Simulation summary

zircon-type HfO4Si, V_O–V_Hf, charge -2, atom: Hf with 7 O at 1.97 to 2.42 Å, 2.3 Å from the defect by PBEsol ΔSCF on r²SCAN geometries (remark: such values missed their lab check, which had only other elements; the frozen core may make Hf's shifts 10 to 20% too large) => E_B(Hf 4f) − E_B(Hf 4f, perfect crystal) -0.40 eV
baddeleyite-type HfO2, N_i center, charge +1, atom: Hf with 7 O at 2.05 to 2.30 Å and 1 N at 2.45 Å, 2.4 Å from the defect by PBEsol ΔSCF on r²SCAN geometries (remark: such values missed their lab check, which had only other elements; the frozen core may make Hf's shifts 10 to 20% too large) => E_B(Hf 4f) − E_B(Hf 4f, perfect crystal) 0.11 eV
metal-insulator-metal stack (amorphous HfO2, TiN(001) electrodes, O excess of 5.2 atoms/nm²), Hf atom (bonded to 5 O at 1.89 to 2.12 Å; 3.5 Å from the defect's centre; 3.4 Å into the amorphous HfO2 from the electrode's outer plane) at La on Hf's site (2.9 Å into the amorphous HfO2 from the electrode's outer plane) in a stack by r²SCAN ΔSCF (remark: atoms' shifts narrowly missed their lab check; one small model of the interface; the stack has a lower, rebuilt form; includes a wider rearrangement of the stack; atoms move off their sites; the frozen core made Hf's shifts 21% too large in test molecules) => Hf 4f core-level shift (CLS) referenced to the same atom in the defect-free cell -0.81 eV